DFT results

cubic CaF2, F vacancy diffusion, ion charge: -1, path: the easiest by r2SCAN on a learned potential's paths -> barrier height for migration 0.28 eV
Ba2Bi3 in Immm, Bi migration by the vacancy mechanism, path: the easiest by r2SCAN+rVV10 on a learned potential's paths -> barrier height for migration 0.37 eV
GeO2, migration of the S_O–V_O pair, α-quartz, charge state 0 by RPA+ on HSE06's orbitals (remark: The program warned of excitonic_instability at the lowest form or on the highest hop, so an electronic state may not be the lowest; At the highest saddle the closed shell isn't the lowest electronic state; this method missed its lab check) -> ΔEm ([0 0 1] direction) 3.54 eV
Al2O3 in R-3c, Zn migration by the vacancy mechanism, corundum, on Al's site, paired with a vacancy of Al, charge -4 by HSE (remark: The guest and the vacancy have formal charges of one sign, so they may repel, and be kept together only by the definition) -> barrier to migration in the [1 2 -1] direction 2.38 eV, energy of the highest saddle point for an impurity jump 1.96 eV
MgO, H migration by the interstitial mechanism, rock-salt, charge -1 by r²SCAN (remark: this method missed its lab check) -> three-dimensional diffusion barrier 0.92 eV
ordered Si0.5Ge0.5 in No. 216, migration of the Ta interstitial, ordered zinc-blende, charge state +1, unpaired electrons: 2 by r²SCAN -> three-dimensional migration energy 2.03 eV
Ba5O6Sr in No. 12, migration of the Ba interstitial, ion charge: 2, path: the easiest by r2SCAN on a learned potential's paths -> barrier height for migration 0.60 eV
BeO, migration of the Li interstitial, wurtzite, charge state +1 by CCSD(T) embedded in RPA+ (remark: this method missed its lab check) -> diffusion barrier in the (0 0 1) plane 1.48 eV
pyrochlore Mn2O7Y2, migration of the O interstitial, path: the easiest by r2SCAN+U on a learned potential's paths -> barrier height for migration 1.01 eV
AsB, migration of the N interstitial, zinc-blende, charge state -1 by RPA+ on r2SCAN's orbitals (remark: r2SCAN's own value at that k-point differs by 0.40 eV from that with the cell's usual sampling, so the defect's levels disperse or its state differs; this method missed its lab check) -> three-dimensional diffusion barrier 1.49 eV
O2Ti, migration of the La_Ti–V_Ti pair, rutile, charge state -5 by RPA+ on HSE06's orbitals (remark: The guest and the vacancy have formal charges of one sign, so they may repel, and be kept together only by the definition; this method missed its lab check) -> three-dimensional diffusion barrier 2.26 eV
Ba3O9SrTa2 in No. 194, migration of the Ba interstitial, ion charge: 2, path: the easiest by HSE06 on a learned potential's paths -> barrier height for migration 0.45 eV
Ge in No. 227, migration of the N interstitial, diamond-cubic, charge state +1 by r²SCAN (remark: The final single points moved r2SCAN's barrier by -0.13 eV, so it depends on the k-points, or on which electronic state a run finds) -> three-dimensional migration energy 0.58 eV
HfO2 in No. 14, migration of the Si interstitial, monoclinic, charge state +4 by r²SCAN -> migration energy in the (1 0 0) plane 2.44 eV, 3D migration energy Em (upper bound) 3.46 eV
AsGa in No. 216, migration of the P interstitial, zinc-blende, charge state +1 by r²SCAN -> three-dimensional migration energy 0.65 eV
Ti in No. 194, migration of the Cr_Ti–V_Ti pair, hcp by r²SCAN -> migration energy in the (0 0 1) plane 0.67 eV, energy of the highest saddle point for an impurity jump 0.67 eV, 3D migration energy Em (upper bound) 0.69 eV, activation energy for diffusion 2.89 eV, vacancy formation energy 2.34 eV, vacancy–solute binding energy (positive values indicate attraction) 0.12 eV [observed: Ti (β, bcc, Im-3m): activation energy of diffusion 35.3 kcal/mol, or 1.53 eV (for Cr, radioactive tracer)]
GaN in No. 186, migration of the As interstitial, wurtzite, charge state +3 by HSE -> migration energy in the (0 0 1) plane 1.19 eV
ordered Hf0.5Zr0.5O2, migration of the Mg interstitial, ordered ferroelectric, charge state +2 by CCSD(T) embedded in RPA+ (remark: this method missed its lab check) -> ΔEm ([1 0 0] direction) 2.39 eV
zinc-blende AlN, Al vacancy diffusion, ion charge: 3, path: the easiest by HSE06 on a learned potential's paths -> barrier height for migration 2.30 eV
C, migration of the As interstitial, diamond-cubic, charge state +1, unpaired electrons: 2 by r²SCAN (remark: If the spin changes on the way, to 0 unpaired electrons, the barrier in r2SCAN could be as low as 7.98 eV; If the spin changes on the way, to 0 unpaired electrons, the barrier in HSE06 could be as low as 7.86 eV) -> three-dimensional diffusion barrier 8.35 eV
InP, migration of the Cl interstitial, zinc-blende, charge state +1 by r²SCAN (remark: not checked against measurements) -> three-dimensional diffusion barrier 1.12 eV
TeZn, migration of the Ge interstitial, zinc-blende, charge state +2 by RPA+ on HSE06's orbitals (remark: this method missed its lab check) -> three-dimensional diffusion barrier 1.32 eV
La2O11Te4 in No. 15, La vacancy diffusion, ion charge: 3, path: the easiest by r2SCAN on a learned potential's paths -> barrier height for migration 1.87 eV
SZn in No. 216, migration of the In_Zn–V_Zn pair, zinc-blende, charge state -1 by r²SCAN -> three-dimensional migration energy 1.42 eV, energy of the highest saddle point for an impurity jump 0.93 eV
O3Sc2, migration of the Cl interstitial, bixbyite, charge state -1 by HSE (remark: In r2SCAN a form with the displaced host atom further from the guest, or the host further rearranged, lies up to 0.6 eV below the lowest compact form; this method missed its lab check) -> three-dimensional diffusion barrier 1.81 eV
HfO4Si in No. 141, migration of the Au interstitial, zircon-type, charge state -1 by HSE -> barrier to migration in the [0 0 1] direction 0.52 eV
ordered Ga0.25Al0.75Sb in No. 215, Al vacancy diffusion, ion charge: 3, path: the easiest by HSE06 on a learned potential's paths -> barrier height for migration 1.76 eV
Pt in Fm-3m, F migration by the interstitial mechanism, fcc by r²SCAN -> three-dimensional migration energy 0.71 eV
Si3N4 in P63/m, Br migration by the interstitial mechanism, β-phase, charge -1 by r²SCAN -> barrier to migration in the [0 0 1] direction 0.03 eV
Au in No. 225, migration of the Cu_Au–V_Au pair, fcc by r²SCAN -> three-dimensional migration energy 0.51 eV, energy of the highest saddle point for an impurity jump 0.51 eV, activation energy for diffusion 0.96 eV, vacancy formation energy 0.46 eV, vacancy–solute binding energy (positive values indicate attraction) 0.01 eV [observed: Au (Fm-3m): activation energy of diffusion 170 kJ/mol (for Cu)]
CSi in No. 216, migration of the W interstitial, 3C, charge state +1, unpaired electrons: 1 by HSE -> three-dimensional migration energy 1.63 eV
OSn in No. 129, migration of the Zn interstitial, tetragonal, charge state +2 by r²SCAN -> migration energy in the (0 0 1) plane 0.65 eV, 3D migration energy Em (upper bound) 1.34 eV